DFT results

DFT-HSE06 predicts that FeAgRbF6 (#119) has a calculated smallest direct band-gap energy Eg,dir of 2.65 eV, a calculated density of 4.05 g/cm3 and an energy relative to competing phases of 23 meV atom⁻¹.
r²SCAN+rVV10 gives the (001) surface of RhVTe2 (P21/m) a vacuum work function of 4.83 eV.